DFT results

| crystal | symmetry | case | method | remark | substitution energy [eV] |
|---|---|---|---|---|---|
| Al5NAs3Sb | P1 | Bi_{Sb}, substitution level 1/4 | HSE06 hybrid DFT | doubtful: it includes the strain energy of another functional's geometry | 0.66 |
| NbMo11Al4 | Amm2 | Ga substituting for Al (next to 11 Mo and 1 Nb), 1 in 8 | r2SCAN+rVV10 | - | 0.17 |
| BaMg2Ag4Zn | R-3m | Pt_{Ag} (13-fold site), substitution level 1/16 | r2SCAN+SOC | doubtful: it includes the strain energy of another functional's geometry | -1.13 |
| alpha-YSF | P4/nmm | Te substituting for S, 1 in 8 | r2SCAN+rVV10 | - | 2.54 |
| rock-salt CdS | Fm-3m | Se substituting for Cd, 1 in 27 | vdW-DF3-opt2 | doubtful: it includes the strain energy of another functional's geometry | 2.03 |
| Ca3SiO | Imma | C substituting for Si, 1 in 6 | HSE06 hybrid DFT | - | 3.68 |
| 2H-gallium phosphide | - | Ni_{Ga}, substitution level 1/18 | SCAN+rVV10 | doubtful: it includes the strain energy of another functional's geometry | 1.60 |
| Ir7Ga | Fm-3m | Al_{Ga}, substitution level 1/4 | r2SCAN+SOC | - | -1.31 |